At the PET-OMat-S (machine-learned potential) level, a neutral Ga-site vacancy in GaZr₂ (I4/mcm) (24-atom supercell, Zr-rich conditions) shows a formation energy of 1.0 eV.
According to LDA, a neutral Ga-site vacancy (12-fold site) in Ga₅CoY (P4/mmm) (28-atom host supercell, chemical potentials taken from the elemental phases) (remark: doubtful: it includes the strain energy of another functional's geometry) has a formation energy of 1.5 eV.
At the revTPSS level, a neutral Ir-site vacancy in Ir₂RuWO₈ (Cmmm) (24-atom host supercell, chemical potentials taken from the elemental phases) (remark: doubtful: it includes the strain energy of another functional's geometry) shows a formation energy of 0.8 eV.
According to PW91, a neutral Ga-on-In antisite (site 2 of 2) in Al₂GaIn₂As₅ (Cm) (30-atom host supercell, chemical potentials taken from the elemental phases) (remark: doubtful: it includes the strain energy of another functional's geometry) has a formation energy of -0.4 eV.
At the GGA-PBEsol level, a neutral F vacancy (site 1 of 4) in Mg3NiF8 (P2/m) (24-atom cell, from the pure elements) shows a formation energy of 6.3 eV.
According to GGA-PBEsol, a neutral N-site vacancy in B1 InN (32-atom supercell, N-rich conditions) (remark: doubtful) has a formation energy of 1.5 eV.
According to GGA-PBE, a neutral Sn-on-Ge antisite in SnHfGe₂O₈ (C222) (36-atom host supercell, chemical potentials taken from the elemental phases) has a formation energy of -0.1 eV.
At the LAK level, a neutral Sn vacancy in cubic perovskite PbSnO3 (Pm-3m) (40-atom cell, from the pure elements) shows a formation energy of 11.2 eV.
At the GGA-PBEsol level, neutral Cu in an interstitial position in tetragonal WO₃ (P4/nmm) (32-atom supercell, O-rich conditions) shows a formation energy of 1.5 eV.
According to PET-OMat-S+D3(BJ) (machine-learned potential), a neutral Mo vacancy in MoWS4 (P-6m2) (24-atom cell, from the pure elements) has a formation energy of 6.6 eV.
At the GGA-PBEsol level, a neutral native Pd interstitial in fcc Pd (27-atom host supercell, chemical potentials taken from the elemental phases) (remark: doubtful) shows a formation energy of 6.6 eV.
According to GGA-PBEsol, a neutral native Co interstitial in Ni₃CoSi₈ (Pm3̄m) (24-atom host supercell, chemical potentials taken from the elemental phases) has a formation energy of 0.0 eV.
According to GGA-PBEsol, a neutral Nb-on-Ta antisite (site 1 of 2) in WNbTa₂C₄ (P3m1) (32-atom host supercell, chemical potentials taken from the elemental phases) has a formation energy of 0.0 eV.
According to GGA-PBEsol, a neutral Ti-site vacancy (site 2 of 2) in HfTi₂CN₂ (Imm2) (30-atom host supercell, chemical potentials taken from the elemental phases) has a formation energy of 4.8 eV.
At the GGA-PBEsol level, a neutral Sn-site vacancy in SnTe₂ (I4₁/amd) (24-atom supercell, Sn-rich conditions) shows a formation energy of 1.0 eV.
According to r²SCAN, a neutral N-on-C antisite in Hf₄CN₃ (Pm3̄m) (32-atom host supercell, chemical potentials taken from the elemental phases) has a formation energy of -1.3 eV.
At the GGA-PBE level, a neutral Ga-on-As antisite (site 3 of 4) in Al₄GaAs₄Sb (R3m) (40-atom host supercell, chemical potentials taken from the elemental phases) (remark: doubtful: it includes the strain energy of another functional's geometry) shows a formation energy of 2.1 eV.
At the SevenNet-l3i5 (machine-learned potential) level, a neutral Al-site vacancy in AlLi (R3̄m) ((111) biaxial strain ε = +2%, 32-atom cell, Li-rich limit) shows a formation energy of 0.4 eV.
At the PET-MAD-S 1.6 (machine-learned potential) level, a neutral Hf-on-In antisite in InHf₃N₄ (Pm3̄m) (32-atom host supercell, chemical potentials taken from the elemental phases) shows a formation energy of -4.6 eV.
At the MACE-MPA-0 (machine-learned potential) level, a neutral P-site vacancy (site 1 of 5) in GaB₄P₅ (Cm) (30-atom host supercell, chemical potentials taken from the elemental phases) shows a formation energy of 3.1 eV.
At the SevenNet-0 (machine-learned potential) level, a neutral Mg-site vacancy in ZnMgO₂ (R3̄m) (32-atom host supercell, chemical potentials taken from the elemental phases) shows a formation energy of 7.0 eV.
According to GGA-PBEsol, a neutral Te vacancy (site 4 of 5) in Hg3Zn3SeTe5 (P3m1) (36-atom cell, from the pure elements) has a formation energy of 1.6 eV.
According to GGA-PBE, a neutral Se-site vacancy (site 2 of 4) in WSSe (Pm) (24-atom host supercell, chemical potentials taken from the elemental phases) (remark: doubtful: it includes the strain energy of another functional's geometry) has a formation energy of 2.8 eV.
At the GGA-PBE level, a neutral O-site vacancy (site 2 of 2) in hexagonal TiBaO₃ (30-atom host supercell, chemical potentials taken from the elemental phases) shows a formation energy of 4.7 eV.
According to GGA-PBE, a neutral N-site vacancy in gamma-Si₃N₄ (28-atom supercell, Si-rich conditions) has a formation energy of 3.2 eV.
At the LDA level, a neutral Li interstitial in 2H-MoSe2 (P63/mmc) (24-atom cell, Mo-rich) (remark: doubtful: it includes the strain energy of another functional's geometry) shows a formation energy of -0.4 eV.
At the r²SCAN level, a neutral Au-on-Th antisite in Au₂Th (P6/mmm) (36-atom supercell, Th-rich conditions) (remark: doubtful) shows a formation energy of 4.0 eV.
At the r²SCAN level, a neutral Li-on-Ta antisite in NbTaLi₂O₆ (R3) (40-atom host supercell, chemical potentials taken from the elemental phases) shows a formation energy of 13.3 eV.
At the r²SCAN+D3(BJ) level, a neutral Ti-on-Hf antisite (site 1 of 4) in Hf4TiS2Se8 (P3m1) (45-atom cell, from the pure elements) shows a formation energy of 0.8 eV.
At the r²SCAN level, a neutral Si vacancy (next to 4 Si and 4 Zr) in ZrSi2 (Cmcm) (54-atom cell, Si-rich) shows a formation energy of 1.4 eV.
According to GGA-PBEsol, a neutral Ta-site vacancy in NbTaN₂ (Amm2) (32-atom supercell at +3% equibiaxial strain parallel to (112̄0), pure elements as reservoirs) (remark: doubtful: it includes the strain energy of another functional's geometry) has a formation energy of 2.6 eV.
According to GGA-PBE, a neutral O-site vacancy (next to 1 Hf and 2 Sn) in SnHfO₄ (Cmmm) (+3% biaxial strain in the (001) plane ({001} in the parent tetragonal cell), 24-atom supercell, referenced to the pure elements) (remark: doubtful: it includes the strain energy of another functional's geometry) has a formation energy of 3.7 eV.